Calculations on an O atom (bonded to 2 In and 1 Ga; 3.68 Å from the defect) at interstitial H (charge -1; as a hydroxyl; nearest metals In at 2.6 Å, In at 2.6 Å, In at 2.6 Å, In at 2.8 Å and In at 3.1 Å) in amorphous In-Ga-O with In:Ga = 3:1 with LAK on r2SCAN geometries (remark: such values missed their lab check; a learned potential made the glass; it may ionize in a larger cell; metals trap two of the electrons, and in HSE06 such forms are almost never as stable as charge +1; includes a lasting rearrangement of the glass) yield a ¹⁷O C_Q of 4.42 MHz.
Calculations on SiH2(OH) → SiH(OH) + H (gas phase) with ωB97M-V//ωB97X-D3(BJ) (remark: not checked against measurements) yield a bond dissociation energy (BDE) at 0 K of 2.23 eV.
With r2SCAN+rVV10//rev-vdW-DF2, we obtain for CH2CHCHC(a) → CHCHCHC(a) + H(a) on the Al-terminated (110) face of Al3Ti (remark: not checked against measurements) a Δ_rE for separately adsorbed species of 0.08 eV.
Calculations on a Cl atom (in Cl3HMoS; bonded to Mo; one of 3 alike) of the adsorbed product of the step O-MoCl4* + H2S → O-MoCl3(SH)* + HCl (earlier: MoCl5 binds at O-H and loses Cl as HCl) on hydroxylated α-cristobalite SiO2(101) (single silanols, 4.9 OH/nm²) (adsorbate coverage of 0.61 per nm²) with r2SCAN+rVV10 (remark: the product may have lower forms) yield a d_Cl-Mo of 2.29 Å and a vertical offset Δz from the highest non-H atom of the pre-adsorption surface of 1.2 Å.